Simulation summary

| Compound | Symmetry | Case | Method | Energy of substitution [eV] |
|---|---|---|---|---|
| rhombohedral CrGa<sub>4</sub> | R-3m | Ti at the Cr position (Ti<sub>Cr</sub>), 1 in 5 | PET-OMat-S (machine-learned potential) | 0.55 |